First-principles data

When cyclo[CCH₂CH₂CH(O)CHCH₂CH₂CH]* → cyclo[CCH(O)CH₂CH₂CCHCH₂CH₂]* + H* on Rh(111) is calculated with rev-vdW-DF2 (remark: this method missed its lab check), the forward barrier Ea,fwd, referenced to the adsorbed reactant is 0.18 eV.

When the reaction cyclo[CH2CH2CH2CH2CH2CH2]* → cyclo[CH2CH2CH2CH2CH2CH]* + H* on Mo(110) is calculated with r2SCAN+rVV10//rev-vdW-DF2 (remark: the same calculation in rev-vdW-DF2 missed its lab check), the forward barrier Ea,fwd, referenced to the adsorbed reactant is 0.70 eV and the Ea,app (from the gas-phase reactant) is -0.05 eV.

We ran r2SCAN+rVV10//rev-vdW-DF2 on the reaction Ru(EtCp)2* → Ru(EtCp)* + (EtCp)* on Ru(0001) precovered with 7.5 NH per nm² (cell cross-section 1.59 nm^2) (remark: the same calculation in rev-vdW-DF2 missed its lab check on clean surfaces' barriers; a lower path, on which other bonds change too, may exist; the path may rise further; only an estimate, as no saddle converged) and found that its forward barrier Ea,fwd, referenced to the adsorbed reactant is 2.18 eV and its Ea,app (from the gas-phase reactant) is 0.85 eV.

When the reaction NiCp2* → Ni(Cp)* + (Cp)* on Ni-terminated δ-Ni2Si(100) (axes b < a < c) precovered with 6.4 CH3 per nm² (cell cross-section 1.57 nm^2) is calculated with RPBE//rev-vdW-DF2 (remark: a lower path may have been missed; DFT didn't follow the whole path; the reactant is unbound in this method, so this means little), the forward barrier Ea,fwd, referenced to the adsorbed reactant is 1.96 eV.

We ran RPBE//rev-vdW-DF2 on the dissociation of Ru(CH₃NC(CH₃)NCH₂)* into Ru* and CH₃NC(CH₃)NCH₂* on Al-terminated RuAl(100) and found that its forward barrier Ea,fwd, referenced to the adsorbed reactant is 1.35 eV.

When the reaction CH3C(O)O* → CH2C(O)O* + H* on Ir(111) precovered with 9.7 O per nm² (1.03 nm² cell) is calculated with optB88-vdW//rev-vdW-DF2 (remark: the same calculation in rev-vdW-DF2 missed its lab check on clean surfaces' barriers; the layer rearranges into a higher form than its reference, and a lower one may exist; the barrier may be too high, as the path starts above the reactants' lowest state; the search may have missed a lower arrangement of the layer), the forward barrier Ea,fwd, referenced to the adsorbed reactant is 2.00 eV and the transition-state energy relative to the separately adsorbed products is 0.61 eV.

When the reaction Ti(N(CH3)2)(Cp)* → Ti(Cp)* + N(CH3)2* on Si-terminated TiSi(210) (axes b < c < a) is calculated with RPBE//rev-vdW-DF2, the forward barrier Ea,fwd, referenced to the adsorbed reactant is 0.81 eV.

When the reaction HN(CH3)2* → CH3NHCH2* + H* on Si-terminated CoSi2(111) is calculated with optB88-vdW//rev-vdW-DF2 (remark: the same calculation in rev-vdW-DF2 missed its lab check), the forward barrier Ea,fwd, referenced to the adsorbed reactant is 1.40 eV and the Ea,app (from the gas-phase reactant) is 0.14 eV.

When CH₂NH₂* → CH₂* + NH₂* on Al/Co-terminated CoAl(110) is calculated with r2SCAN+rVV10//rev-vdW-DF2 (remark: the same calculation in rev-vdW-DF2 missed its lab check; the slab's lower magnetic state isn't used), the forward barrier Ea,fwd, referenced to the adsorbed reactant is 0.72 eV.

When C6* (chain) → 2 CCC* on Si-terminated NiSi₂(111) (chain-C6: a chain of bare carbon atoms) is calculated with r2SCAN+rVV10//rev-vdW-DF2 (remark: the same calculation in rev-vdW-DF2 missed its lab check; the surface itself rearranges; a much lower path may exist), the forward barrier Ea,fwd, referenced to the adsorbed reactant is 2.19 eV.

We ran RPBE//rev-vdW-DF2 on the reaction chain-C6* → 2 CCC* on Al/Ni-terminated NiAl(110) (chain-C6: a chain of bare carbon atoms) and found that its forward barrier Ea,fwd, referenced to the adsorbed reactant is 1.72 eV.

We ran optB88-vdW//rev-vdW-DF2 on the reaction Ta(CO)* → Ta* + CO* on Si-terminated TaSi2(10-12) (remark: the same calculation in rev-vdW-DF2 missed its lab check; the surface itself rearranges) and found that its forward barrier Ea,fwd, referenced to the adsorbed reactant is 1.27 eV.

When CH₃C(ads) → CH₂C(ads) + H(ads) on Si-terminated C54-phase TiSi₂(111) is calculated with rev-vdW-DF2 (remark: this method missed its lab check), the forward barrier Ea,fwd, referenced to the adsorbed reactant is 0.64 eV.

When the reaction Al(CH3CH(CH2)CH3)(Cp)* → Al(CH3CH(CH2)CH3)* + (Cp)* on Al-terminated Al3Ta(110) is calculated with optB88-vdW//rev-vdW-DF2 (remark: the same calculation in rev-vdW-DF2 missed its lab check), the forward barrier Ea,fwd, referenced to the adsorbed reactant is 0.57 eV.

When O₂_ads → 2 O_ads on MoSi₂(112) (tetragonal, Si-terminated, O precoverage 7.3 nm⁻²) (cell cross-section 1.24 nm^2) is calculated with rev-vdW-DF2 (remark: this method missed its lab check on clean surfaces' barriers; the surface itself rearranges; the layer rearranges into a lower form than its reference; an adsorbed state may be short-lived; it may split as it lands; the layer has a lower arrangement that the search missed; counts from the reactant's rearranged layer; the top may be too high, as its layer is in a higher form than the reactant's; may include a further rebuilding of the surface), the forward barrier Ea,fwd, referenced to the adsorbed reactant is 0.54 eV.

When Mo((CH₃)₃CNH)(NH₃)* dissociation to Mo(NH₃)* + (CH₃)₃CNH* on β-Mo₂N(001) (Mo/N-terminated) is calculated with optB88-vdW//rev-vdW-DF2 (remark: the same calculation in rev-vdW-DF2 missed its lab check), the forward barrier Ea,fwd, referenced to the adsorbed reactant is 0.75 eV.